Calculated properties

crystal  symmetry  method  result
Ti4Ta4Se3S  I4mm  r2SCAN+D3(BJ)  density 9.187 g/cm³; mean distance to the nearest neighbour 2.597 Å; lattice constant a 4.706 Å; lattice constant c 19.33 Å; mean distance from Se to its 5 nearest neighbours 2.610 Å; mean distance from S to its 5 nearest neighbours 2.506 Å
Mg₄SeTe₃  Cmmm  r2SCAN meta-GGA  density 4.679 g/cm³; mean distance to the nearest neighbour 2.880 Å; lattice constant a 8.252 Å; lattice constant b 11.65 Å; lattice constant c 4.127 Å; mean distance from the Mg site to its 6 nearest neighbours 2.917 Å